Calculated properties

TaNbFe (I4mm) by r²SCAN → average net Bader charge per Ta atom 0.30 e, average net Bader charge per Nb atom 0.45 e, average net Bader charge per Fe atom -0.75 e
Mo6 Ta5 Zr1 (No. 71) by r²SCAN → elastic shear modulus 62.5 GPa, Young's modulus E 171 GPa, lateral contraction ratio ν 0.37, crystallographic density Dx 12.9 g/cm³, inverse volume compressibility 222 GPa, universal anisotropic index 0.60
Al1 O9 P3 (No. 9) by r²SCAN → electron m* at 3° relative to [10−1] 0.54 m_e, conduction-band effective mass normal to that direction 0.53 m_e
SrCmAtO6 (No. 163) by r²SCAN → heat of formation -1.81 eV atom⁻¹
CsCrO3(OH) (P21/c) by r²SCAN → me* at 2° from c 3.7 m_e, me* along b 4.5 m_e, electron effective mass at 2° from the normal to the bc plane 42 m_e
Mg1 Mn1 S4 V1 (No. 44) by r²SCAN → Mn local moment 3.80 μB, V local moment 1.79 μB
Na3 O6 Sc2 Zr1 (No. 12) by r²SCAN → heat of formation -2.95 eV atom⁻¹
Bi1 Cu1 Mg1 (No. 186) by r²SCAN → average net Bader charge per Mg atom 1.57 e, average net Bader charge per Cu atom -0.57 e, average net Bader charge per Bi atom -1.00 e
Au1 Sr1 (No. 11) by r²SCAN → width of the photon-energy range with hyperbolic dispersion 0.00 eV, interband ε2 averaged over 800–2500 nm 31
Hf4AlGeN2 (P-6m2) by r²SCAN → reflectance at 450 nm 54 %, reflectance at 550 nm 49 %, reflectance at 633 nm 52 %, reflectance at 650 nm 53 %
C5H4N2O7U (No. 14) by r²SCAN+rVV10 → effective hole mass along a direction tilted 19° from the normal to the b–c plane 11 m_e, b-axis hole effective mass 15 m_e, hole effective mass at 19° from the c axis 19 m_e
Co2 Fe3 Ir3 (No. 47) by r²SCAN → calculated band gap in the presence of spin-orbit coupling 0.00 eV